formula  symmetry  system  functional  remark  result  measured
orthorhombic lanthanum fluoride (LaF₃)  Pnma, #62  -  DFT-PBE  doubtful: the result may have an error that comes from the set-up or the analysis  hole effective mass (harmonic mean over directions) 7.792 m0  -
tetragonal sodium tetrathiostannate (Na₄SnS₄)  P4̄2₁c, #114  uniaxial strain ε = -1% along [110]  DFT (LDA)  -  hole effective mass (harmonic mean over directions) 0.898 m0; strain energy per atom 0.243 meV per atom; σ_uniaxial (tensile > 0) -0.375 GPa  -
monoclinic CdSe₂O₅  C2/c, #15  -  DFT (LDA)  -  hole effective mass (harmonic mean over directions) 1.686 m0  -
NaLiNb2O6  R3  at 3 GPa  RPBE  -  hole effective mass (harmonic mean over directions) 2.734 m0  -
orthorhombic AlB₃N₃P  Pmm2, #25  -  PBE+D3(BJ)  doubtful  hole effective mass (harmonic mean over directions) 0.461 m0  -
monoclinic Hf₃ZrS₅Se₃  Pm, #6  -  DFT (LDA)  -  hole effective mass (harmonic mean over directions) 0.273 m0  -
rhombohedral Li₂TaNbO₆  R3, #146  uniaxial strain ε = +1% along [0001]  DFT-PBE  -  hole effective mass (harmonic mean over directions) 1.843 m0; strain energy per atom 0.598 meV per atom; σ_uniaxial (tensile > 0) 1.994 GPa  -
tetragonal potassium tetrafluorogallate (KGaF₄)  I4̄m2, #119  -  revPBE  -  hole effective mass (harmonic mean over directions) 4.475 m0  -
gray selenium  -  uniaxial strain ε = -1% along [112̄0]  DFT (LDA)  doubtful: it relaxed to a cell whose proportions differ from the given one's by over 8%  hole effective mass (harmonic mean over directions) 0.171 m0; strain energy per atom 0.309 meV per atom; σ_uniaxial (tensile > 0) -0.358 GPa  unstrained Se (trigonal, P3121): hole mass = 1.4 m_e (density-of-states)
monoclinic In₂YAlN₄  Cm, #8  -  DFT (LDA)  -  hole effective mass (harmonic mean over directions) 1.908 m0  -
MgSn5O6  Pm  at 7.5 GPa  PBE+D3(BJ)  doubtful: the gap is so narrow that the bands may be inverted  hole effective mass (harmonic mean over directions) 0.739 m0  -
AlBN2  P3m1  -  AM05  -  hole effective mass (harmonic mean over directions) 0.833 m0  -